DFT results

formula; symmetry; theory; result
MgNa₂B₄N₄H₂₀; #88; HSE06; calculated band gap 6.52 eV
Ni₂UGe₂; #139; r2SCAN; "real part of the dielectric function at 633 nm -0.42; optical dielectric constant (imaginary part, 633 nm) 15"
CoSc₃C₄; #71; r2SCAN; DOS at EF 0.26 per eV per atom
CeSrNa₂Br₈; #10; r²SCAN+rVV10; calculated Eg (direct) 0.61 eV